First-principles data

| Compound | Case | Functional | Remark | Result |
|---|---|---|---|---|
| (101) face of α-cristobalite (SiO2) bearing 4.9 single silanols (≡Si–OH) per square nanometre | reaction O-Ge(OMe)3* + Te(SiMe3)2 → O-Ge(OMe)2(Te(SiMe3))* + SiMe3(OMe) (ligand swap with a co-reactant; following O-H* + Ge(OMe)4 → O-Ge(OMe)3* + MeOH; the grafted Ge is bonded to one O of the surface), 1.63 nm² cell | r2SCAN+rVV10 | so low a frequency is only rough | lower bound for the imaginary frequency ν‡ at the saddle point 60 cm^-1 |
| zinc-blende InP | In antisite on the P site (InP), charge 0, spin 1, about C3v symmetry, nucleus: P with 4 In at 2.55 to 2.56 Å, 8.37 Å from the atom with the most spin, mean of 6 alike | PBEsol on HSE06 geometries | the isotropic part lacks core polarization; in a test radical the isotropic part was over 25% off the all-electron value | isotropic ³¹P hyperfine coupling constant 8.85 MHz; b(³¹P) (A∥ = a + 2b) 3.84 MHz |
| HfF4 (100) surface | reaction Hf(acnac)3* + F* → Hf vacancy + HfF(acnac)3(g) (acnac = 4-iminopent-2-en-2-olate) at a top Hf atom (originally bonded to 6 F), 1.52 nm² cell | RPBE//r2SCAN+rVV10 | not checked against measurements; a state may be metastable | E_des of the etch product -1.91 eV |
| pristine Ta(110) | ordered monolayer of the phosphonic acid C6H7O3P (R-PO(OH)2 → RPO3H* + ½ H2, R = phenyl), 3.72 molecules per nm², 2 per cell | optB88-vdW on rev-vdW-DF2 geometries | this kind of calculation missed its lab check; such changes were mostly too negative; noisy by about 0.05 eV; a ring has leant over, and binds through its carbons | coating-induced work function change -0.93 eV |